DFT results

| Compound | Symmetry | System | Theory | Remark | Result |
|---|---|---|---|---|---|
| Hf6PdIn2 | P-62m | neutral H interstitial, 27-atom cell | HSE06 hybrid DFT | - | D(E) averaged from about 0.4 eV below to about 0.4 eV above E$_{F}$ 0.604 states/eV per atom |
| Ni$_{7}$PtCo$_{2}$Fe$_{2}$ | P4/mmm | - | r2SCAN meta-GGA | - | D(E) averaged from about 0.4 eV below to about 0.4 eV above E$_{F}$ 0.824 states/eV per atom; DOS spin polarization near E$_{F}$ -63.41 %; maximum spin magnetic moment on a single atom 3.091 μ_B |
| Hf$_{5}$ScN$_{6}$ | C2/m | S$_{N}$ defect (site 1 of 2), 1 in 18 | r²SCAN+SOC | - | D(E) averaged from about 0.4 eV below to about 0.4 eV above E$_{F}$ 0.292 states/eV per atom |
| beta1-Ni$_{3}$Si | - | Pt$_{Ni}$ defect, 1 in 24 | SOGGA | - | D(E) averaged from about 0.4 eV below to about 0.4 eV above E$_{F}$ 0.631 states/eV per atom |
| VTi$_{3}$Hf$_{2}$N$_{6}$ | Pm | - | HSE06 hybrid DFT | - | D(E) averaged from about 0.4 eV below to about 0.4 eV above E$_{F}$ 0.245 states/eV per atom; DOS spin polarization near E$_{F}$ -8.43 %; maximum spin magnetic moment on a single atom 2.044 μ_B |
| MoNi9Al2 | P4/mmm | - | AM05 | - | D(E) averaged from about 0.4 eV below to about 0.4 eV above E$_{F}$ 0.673 states/eV per atom |
| CoZr$_{3}$Si$_{3}$ | C2/m | neutral Vac$_{Zr}$ defect (8-fold site), 42-atom cell | HSE06 hybrid DFT | - | D(E) averaged from about 0.4 eV below to about 0.4 eV above E$_{F}$ 0.407 states/eV per atom |
| IrPdCuGa | F-43m | - | HSE06 hybrid DFT | - | D(E) averaged from about 0.4 eV below to about 0.4 eV above E$_{F}$ 0.256 states/eV per atom |
| RbO$_{8}$ | P4/mmm | neutral Li$_{i}$ defect, 36-atom cell | r2SCAN meta-GGA | - | D(E) averaged from about 0.4 eV below to about 0.4 eV above E$_{F}$ 0.472 states/eV per atom |
| VNi5 | Cmmm | neutral V vacancy, 36-atom cell | r²SCAN+rVV10 | - | D(E) averaged from about 0.4 eV below to about 0.4 eV above E$_{F}$ 1.223 states/eV per atom |
| V2CoGa | P4/mmm | neutral Co-on-Ga antisite, 32-atom cell | DFT (PBEsol) | - | D(E) averaged from about 0.4 eV below to about 0.4 eV above E$_{F}$ 1.072 states/eV per atom |
| TaNb7 | I4/mmm | neutral Ta vacancy, 32-atom cell | r²SCAN+rVV10+SOC | - | D(E) averaged from about 0.4 eV below to about 0.4 eV above E$_{F}$ 1.323 states/eV per atom |
| hcp Fe | - | Rh$_{Fe}$ defect, 1 in 36 | DFT (PBEsol) | doubtful | D(E) averaged from about 0.4 eV below to about 0.4 eV above E$_{F}$ 1.232 states/eV per atom; DOS spin polarization near E$_{F}$ 0.49 %; maximum spin magnetic moment on a single atom 0.848 μ_B |
| NiTi$_{2}$ | Fd$\bar{3}$m | Hf$_{Ti}$ defect (6-fold site), 1 in 16 | r²SCAN+rVV10 | - | D(E) averaged from about 0.4 eV below to about 0.4 eV above E$_{F}$ 1.171 states/eV per atom |
| Ni$_{6}$MoSc | Pmm2 | - | r²SCAN+rVV10 | - | D(E) averaged from about 0.4 eV below to about 0.4 eV above E$_{F}$ 0.803 states/eV per atom |
| PdIn | P6/mmm | Cd substituting for In (site 2 of 2), 1 in 18 | HSE06 hybrid DFT | - | D(E) averaged from about 0.4 eV below to about 0.4 eV above E$_{F}$ 0.340 states/eV per atom |
| Ag$_{3}$AuSc$_{2}$ | P4mm | W$_{Sc}$ defect (next to 9 Ag and 1 Au), 1 in 8 | HSE06 hybrid DFT | - | D(E) averaged from about 0.4 eV below to about 0.4 eV above E$_{F}$ 0.278 states/eV per atom |
| A15 AuV$_{3}$ | - | - | DFT (PBEsol) | - | D(E) averaged from about 0.4 eV below to about 0.4 eV above E$_{F}$ 1.398 states/eV per atom |
| Rh$_{2}$Sc$_{3}$Mg$_{3}$ | P$\bar{6}$2m | Hf$_{Sc}$ defect, 1 in 9 | r2SCAN meta-GGA | - | D(E) averaged from about 0.4 eV below to about 0.4 eV above E$_{F}$ 0.670 states/eV per atom |
| PtIr$_{3}$ | P4/mmm | Pd$_{Pt}$ defect, 1 in 8 | HISS | - | D(E) averaged from about 0.4 eV below to about 0.4 eV above E$_{F}$ 0.772 states/eV per atom |
| Nb2Mn3Rh | P63/mmc | - | HSE06 hybrid DFT | - | D(E) averaged from about 0.4 eV below to about 0.4 eV above E$_{F}$ 0.594 states/eV per atom |
| GaCoFeTi | F$\bar{4}$3m | neutral Fe$_{Co}$ defect, 32-atom cell | vdW-DF | - | D(E) averaged from about 0.4 eV below to about 0.4 eV above E$_{F}$ 0.574 states/eV per atom |
| RhY$_{4}$ | I$\bar{4}$2d | Pd$_{Rh}$ defect, 1 in 6 | HISS | doubtful | D(E) averaged from about 0.4 eV below to about 0.4 eV above E$_{F}$ 0.756 states/eV per atom; maximum spin magnetic moment on a single atom 0.091 μ_B |
| Ni3Ti-type Pt$_{3}$Ti | - | - | HSE06 hybrid DFT | - | D(E) averaged from about 0.4 eV below to about 0.4 eV above E$_{F}$ 0.249 states/eV per atom |